{"compound": "SrFCl", "space_group": "P4/nmm, #129", "system": "at the lattice parameters of SrFBr", "method": "PBE", "calculated band gap [eV]": 5.3}
{"compound": "alpha-potassium bifluoride", "system": "uniaxial [100] strain of -0.75%", "method": "HSE06@PBE", "calculated band gap [eV]": 9.1}
{"compound": "hafnium zirconium titanium oxide HfZr2TiO8", "space_group": "Pmm2, #25", "method": "RPBE", "calculated band gap [eV]": 2.3}
{"compound": "hydrophilite (calcium chloride)", "system": "(010) biaxial strain, ε = -2.4%", "experimental value": "unstrained CaCl2 (Pnnm): band gap 10.5 eV (single crystal, XPS and quantum yield)", "method": "HSE06@PBE", "calculated band gap [eV]": 7.1}
{"compound": "Fe2SbTe", "space_group": "P-6m2", "system": "-0.8% uniaxial strain along [0001]", "method": "HSE06", "calculated band gap [eV]": 0.0}
{"compound": "lutetium yttrium aluminum oxide LuYAl2O6", "space_group": "I-42m, #121", "method": "PBE0", "calculated band gap [eV]": 6.2}
{"compound": "GeSiO4", "space_group": "P2_1, #4", "system": "under 3 GPa", "method": "HSE06@PBE", "calculated band gap [eV]": 6.1}
{"compound": "tantalum niobium phosphide TaNbP2", "space_group": "Imm2, #44", "method": "LDA (VWN)", "calculated band gap [eV]": 0.0}